Task: estimate the PBEsol on HSE06 geometries result for Co on Hf's site in monoclinic HfO2 (P21/c) (charge 0, spin 5/2, about C1 symmetry, nucleus: O with 1 Co at 2.13 Å and 2 Hf at 2.22 to 2.25 Å, 2.13 Å from the atom with the most spin) (remark: a lower, rearranged state exists).
Answer: Fermi contact hyperfine coupling a_iso of ¹⁷O -13.6 MHz, axial component of the ¹⁷O hyperfine tensor, (A∥ − A_iso)/2 -10.7 MHz, eQV_zz/h at the ¹⁷O nucleus -4.93 MHz and Voronoi spin population of the atom 0.590 electrons

Task: estimate the DD-PBE0 on HSE06 geometries result for the (Ge_Si + P_Si) complex in α-quartz SiO2 (charge 0, spin 1/2, about C1 symmetry, nucleus: O with 1 P at 1.49 Å and 1 Ge at 2.12 Å, 2.12 Å from the atom with the most spin) (remark: this charge is never the stable one).
Answer: Fermi contact hyperfine coupling a_iso of ¹⁷O -183 MHz, axial component of the ¹⁷O hyperfine tensor, (A∥ − A_iso)/2 -21.0 MHz, eQV_zz/h at the ¹⁷O nucleus -5.26 MHz and Voronoi spin population of the atom 0.148 electrons